| compound | space group | system | theory | surface energy [J/m²] |
|---|---|---|---|---|
| TaWMo (110) | I4mm | 11.2 Å slab | DFT (PBEsol) | 3.27 |
| MgNiO2 | R-3m | (11-20) surface, 6.0 Å film | MACE-MPA-0 (machine-learned potential) | 1.92 |
| monoclinic Ba2BiTaO6 (010) | - | 12.2 Å slab | SevenNet-0 (machine-learned potential) | 0.55 |
| TiCu2 | Cmcm | (001) surface, 8.7 Å film | DFT (PBEsol) | 1.84 |
| Rb2LiFeF6 | P-3m1 | (11-20) surface, 6.1 Å film | MACE-MPA-0+D3(BJ) (machine-learned potential) | 0.40 |
| niobium diarsenide (100) | C2/m | 16.4 Å slab | PET-OMat-S+D3(BJ) (machine-learned potential) | 1.74 |
| NiFe (100) | C2/m | 8.2 Å slab | DFT (PBE) | 2.02 |
| ordered Zr0.5Ti0.5N (010) | Pmmn | 6.7 Å slab | MACE-MPA-0 (machine-learned potential) | 1.37 |